Task: estimate the PBEsol ΔSCF on r2SCAN+rVV10 geometries result for a Cl atom (bonded to Ti of the surface; one of 2 alike) of reacted GaCl3 (split into ClGa (on Ti) and 2 × Cl (on Ti)) on bare TiN(100) (coverage 0.86 per nm²) (remark: its lab check passed, but had no case like this; other products may be lower).
Answer: binding energy of the Cl 2p3/2 photoemission line (zero at the Fermi level, calibrated using one measured line) 198.42 eV

Q: What does r2SCAN+rVV10 give for an interstitial Mn atom in BiSbTe3 (space group P2/m) (ordered phase of the alloy)?
A: The manganese Bader net charge at a total defect charge of +2 is 0.99 e.